Computed values

r²SCAN run on W8Pt (I4/mmm, no. 139), 4 GPa finished: volume = 15.8 Å³/atom
PBEsol+DMFT run on PtNi6Au (P4/mmm, no. 123), biaxially strained by -1.5% in the (001) plane finished: largest local d moment surviving at long times in the paramagnet = 0.362 Bohr magnetons, largest instantaneous d-shell magnetic moment = 1.046 Bohr magnetons, QP mass enhancement = 2.184
PBEsol run on In2VF6 (C2/m, no. 12), ferromagnetic finished: cell parameter a = 6.589 Å, unit cell dimension b = 7.420 Å, unit cell dimension c = 6.478 Å, density ρ = 4.460 g/cm^3, ⟨dNN⟩ = 1.988 Å, conventional unit cell angle β = 111.9 deg
HSE06 run on Zr5Ta (P-62m, no. 189) (remark: doubtful: it includes the strain energy of another functional's geometry) finished: ΔHf = 0.10 eV atom⁻¹
r²SCAN run on Pd8Ga2Bi (C2/m, no. 12), keeping the Pd8Si2Bi lattice finished: ⟨dNN⟩ = 2.534 Å, mean bond length between the Ga site and its 9 nearest neighbours = 2.550 Å
r²SCAN run on CoPtNiSi3 (Pmm2, no. 25), biaxially strained by +0.5% in the (100) plane finished: calculated Eg = 0.00 eV
r²SCAN run on Sc4VP5 (Immm, no. 71) finished: ΔHf = -1.45 eV atom⁻¹
r²SCAN run on Zr4Pt2NiPd (Pm), +0.8% biaxial strain in the (001) plane finished: calculated Eg = 0.00 eV
LDA run on Cs2Sc2Bi2S (I4/mmm, no. 139) (remark: doubtful: it includes the strain energy of another functional's geometry) finished: ΔHf = -1.16 eV atom⁻¹
r2SCAN-L run on AlGa2N2P (P3m1, no. 156) finished: volume = 13.7 Å³/atom
r2SCAN+D3(BJ) run on MgCd3Ga5 (Fmm2, no. 42), +1.2% [100]/[001] shear strain finished: near-Fermi-level density of states (DOS, window half-width ≈ 0.2 eV) = 0.346 states/eV per atom
LDA run on CaHgPH (R-3m, no. 166) finished: calculated minimum direct band gap = 0.474 eV
EAM (force field) run on WCo7 (Fm-3m) finished: compression modulus = 177 GPa
PBEsol run on Cs4BiPO5 (Cm) finished: ΔHf = -1.67 eV atom⁻¹
HSE06 run on Ag7In3 (C2/m, no. 12) finished: volume = 19.0 Å³/atom
r2SCAN-L run on Ru4CuPt3Al8 (I4/mmm, no. 139) (remark: doubtful: it includes the strain energy of another functional's geometry) finished: ΔHf = -0.82 eV atom⁻¹
LAK run on TiV2Mo (Fm-3m) finished: near-Fermi-level density of states (DOS, window half-width ≈ 0.2 eV) = 1.751 states/eV per atom, average Fermi velocity = 3.476 10⁵ m/s
SG4 run on YScS (P4/nmm, no. 129) finished: lowest q = 0 optical phonon frequency ν_opt (minus sign if imaginary) = 139.4 cm-1
WC run on W2AuAl (I4/mmm, no. 139) finished: near-Fermi-level density of states (DOS, window half-width ≈ 0.2 eV) = 0.653 states/eV per atom, average Fermi velocity = 4.232 10⁵ m/s
PBEsol run on SrZrSbAsO8 (Cm, no. 8) (remark: doubtful) finished: hole effective mass mh* harmonically averaged over directions = 3.899 m0
HSE06 run on Tl2CuNiCl6 (P-3m1, no. 164) finished: largest local magnetic moment (spin contribution) = 1.639 Bohr magnetons
AM05 run on Na2Mn3Cl8 (R-3m, no. 166), up-up-down magnetic order finished: total magnetic moment per atom = 0.38 μB/atom
SCAN+rVV10 run on Hf4Zr2GaBi2 (Amm2, no. 38) finished: ΔHf = -0.48 eV atom⁻¹
PBEsol run on Ni3Ir2Si5 (C2/m) finished: near-Fermi-level density of states (DOS, window half-width ≈ 0.2 eV) = 0.381 states/eV per atom